initially unmodified, bare monoclinic HfO2(-111) in which 1.5 O per square nanometre have each given way to 2 F, surface area of 1.31 nm² per cell by r2SCAN+rVV10 (remark: from a provisional projection) -> bond-averaged F-Hf ICOHP for added F atoms with Hf coordination number 1 -5.21 eV, ⟨ICOBI⟩(F–Hf), added F, CN_Hf = 1 0.56